DFT results

According to r²SCAN, NiTi2Zr (Cmcm, #63) has a calculated density of 6.02 g/cm³, an E_hull (compound itself excluded from the hull) of 16 meV/atom, a cohesive energy per atom of 5.15 eV/atom and an electronic density of states at the Fermi level N(EF) of 0.65 per eV per atom.
According to r²SCAN, the (010) surface of Sr2LaNbO6 (P21/c) has a γ_surf of 0.91 J m-2.